Crystal  Symmetry  Theory  Average DOS within approximately ±0.2 eV of the Fermi level [states/eV per atom]  Mean carrier speed at the Fermi energy [10⁵ m/s]  Electron spin polarization in an energy window around E$_{F}$ [%]  Maximum local spin moment [μ_B]
Y$_{2}$CoAg  P4/mmm, #123  GGA-PBEsol  0.779  4.091  -1.28  0.695